Calculated properties

When a Pb atom occupying a Sb lattice site (Pb_Sb) in monoclinic Bi1 Sb1 Te3 (#10) (ordered alloy) is calculated with HSE, the distance from the Pb atom to its nearest neighbour, Te (charge -1) is 3.15 Å and the displacement of the Pb atom from the lattice site (charge -1) is 0.07 Å.